When LaMoN3 (C2/c, monoclinic) is calculated with r²SCAN, the hole effective mass at 8 degrees from the direction perpendicular to the bc plane is 1.6 m_0, the effective mass of holes at 8° to the c-axis is 3.1 m_0 and the hole effective mass along the b axis is 5.0 m_0.
We ran r²SCAN+U on Mg3Fe2O5 (P-1, triclinic) and found that its effective mass of holes in the [1−10] direction is 4.9 m_0.
When SrZn2P2 (P-3m1, trigonal) is calculated with r²SCAN, the effective hole mass parallel to the ab plane is 0.30 m_0 and the hole effective mass along [001] is 0.72 m_0.
We ran r²SCAN+rVV10 on Li4ZnBr6 (Cc, monoclinic) and found that its hole effective mass along a direction 17° from [10−1] is 2.9 m_0, its hole effective mass along the b axis is 2.9 m_0 and its hole effective mass along a direction 14° from [101] is 4.3 m_0.
When C6H2O2Cl4·3H2O (P-1, triclinic) is calculated with r²SCAN+rVV10, the m*h,a is 2.2 m_0 and the effective mass of holes at 20° to the c-axis is 12 m_0.
We ran r²SCAN on Cs2RbGaO3 (C2/m, monoclinic) and found that its valence-band hole effective mass at an angle of 7° to the reciprocal axis c* is 12 m_0, its mh* (7° from a) is 23 m_0 and its hole effective mass along the b axis is 27 m_0.
When NiSnF6 (C2/m, monoclinic) is calculated with r²SCAN+U, the hole effective mass at 7 degrees from the direction perpendicular to the bc plane is 13 m_0, the hole effective mass along the b axis is 20 m_0 and the effective mass of holes at 7° to the c-axis is 22 m_0.
We ran r²SCAN+U on BaVO3 (P1, triclinic) and found that its m*h,a is 0.61 m_0.
When KCuSe (P63/mmc, hexagonal) is calculated with r²SCAN, the effective hole mass parallel to the ab plane is 0.34 m_0 and the hole effective mass along [001] is 10 m_0.
When Sr4PS2Cl (I4/mmm, tetragonal) is calculated with r²SCAN+rVV10, the effective hole mass parallel to the ab plane is 0.52 m_0 and the hole effective mass along [001] is 1.4 m_0.
When C14H13N3O4S (P-1, triclinic) is calculated with r²SCAN+rVV10, the hole effective mass along a direction 2° from [110] is 2.1 m_0, the valence-band hole effective mass at an angle of 4° to the reciprocal axis c* is 7.3 m_0 and the mh* (22° from a) is 30 m_0.
When Cs3AuH4 (Imm2, orthorhombic) is calculated with r²SCAN+rVV10, the hole effective mass along [001] is 1.2 m_0, the m*h,a is 1.3 m_0 and the hole effective mass along the b axis is 1.5 m_0.
When Rb2TiCl4 (I4/mmm) is calculated with r²SCAN+U+rVV10, the effective hole mass parallel to the ab plane is 3.5 m_0.
When LaTcO4Br (C2/m) is calculated with r²SCAN, the m*h,a is 41 m_0.
When MgSn5Te6 (C2/m, monoclinic) is calculated with r²SCAN+rVV10, the valence-band hole effective mass at an angle of 8° to the reciprocal axis c* is 0.064 m_0, the hole effective mass along the b axis is 0.10 m_0 and the mh* (8° from a) is 0.22 m_0.
We ran r²SCAN on Nd(OH)Se (P21/m, monoclinic) and found that its hole effective mass along the b axis is 0.48 m_0, its m*h,a is 1.1 m_0 and its effective hole mass along the ab-plane normal is 10 m_0.
We ran r²SCAN+rVV10 on C14H12N2O4S (P21, monoclinic) and found that its m*h,a is 4.0 m_0 and its hole effective mass along the b axis is 24 m_0.
We ran r²SCAN+U+rVV10 on RbPbFeBr5 (C2/c, monoclinic) and found that its hole effective mass along the b axis is 3.5 m_0, its hole effective mass along a direction 8° from [10−1] is 4.8 m_0 and its hole effective mass along a direction 14° from [101] is 5.7 m_0.
We ran r²SCAN+U on CdMn2(P2O7)2 (P-1, triclinic) and found that its m*h,a is 2.4 m_0.
When BaLu2Si3O10 (P21/m, monoclinic) is calculated with r²SCAN, the hole effective mass along a direction 12° from [10−1] is 7.4 m_0, the hole effective mass along the b axis is 8.2 m_0 and the hole effective mass along a direction 2° from [101] is 13 m_0.
When W7MoSe16 (P-6m2, hexagonal) is calculated with r²SCAN+rVV10, the effective hole mass parallel to the ab plane is 0.80 m_0 and the hole effective mass along [001] is 1.0 m_0.
When C7H3NO6U (P212121, orthorhombic) is calculated with r²SCAN+rVV10, the m*h,a is 6.9 m_0 and the hole effective mass along the b axis is 7.2 m_0.
When Cs5Cu3I2Cl6 (Cmcm, orthorhombic) is calculated with r²SCAN+rVV10, the hole effective mass along [001] is 2.4 m_0.
We ran r²SCAN+rVV10 on NaSbF4 (P21/c, monoclinic) and found that its hole effective mass along the b axis is 2.1 m_0, its hole effective mass at 3 degrees from the direction perpendicular to the bc plane is 2.1 m_0 and its effective mass of holes at 3° to the c-axis is 12 m_0.